- monoclinic YLuO4 (space group Cm, no. 8): GGA-PBEsol cell length a 6.761 angstrom, lattice parameter b 3.635 angstrom, unit-cell parameter c 6.055 angstrom, crystal density 7.356 g/cc, mean nearest-neighbour (NN) spacing 1.969 angstrom, β (conventional cell) 95.88 deg
- YAl3O6 (space group R-3): r²SCAN mh* (harmonic average over directions) 1.393 m0, VRH shear modulus G 111.3 GPa, Hill Young's modulus EH 279.0 GPa, c11 425.7 GPa, c12 139.9 GPa